Simulation summary

Calculations on thermal ALD of CuAl2 on Al/Cu-terminated θ-CuAl2(101) from Cu(hfac)2, then Al(CH3)3 (doses: 10 Pa for 2 s then 100 Pa for 10 s, with 5 s purges, hfac: hexafluoroacetylacetonate) with a mean-field microkinetic model on optB88-vdW//rev-vdW-DF2 (worse than guessing on published processes) (remark: this model missed its lab check; the precursor already loosens a ligand as it lands; the model has no sink for the precursor's carbon, so any that stays limits growth; saturation is unsure, as dense layers rebuild the surface; no growth of CuAl2, with solid AlF3 favoured; that may be false, as this functional puts deposition too far uphill) yield a net growth per cycle (GPC) of Al at 100 °C of 0.00 atoms/nm² and a net growth per cycle (GPC) of Cu at 100 °C of 0.00 atoms/nm².